[r2SCAN meta-GGA] CaMnSb2 (P4/nmm, #129), (001) plane strained biaxially by +3%: largest local spin magnetic moment μ_spin = 4.111 Bohr magnetons, elastic strain energy = 15.76 meV atom⁻¹, ⟨σ∥⟩ (tension positive) = 3.046 GPa
[r2SCAN meta-GGA] CoNi12Ag3 (P4/mmm, #123): elastic stiffness coefficient c13 = 155.7 GPa, elastic stiffness coefficient c33 = 246.9 GPa, elastic stiffness coefficient c44 = 110.5 GPa, largest local spin magnetic moment μ_spin = 2.119 Bohr magnetons, isotropic Poisson ratio (VRH) = 0.314, longitudinal sound velocity vl (polycrystalline) = 5.503 km/s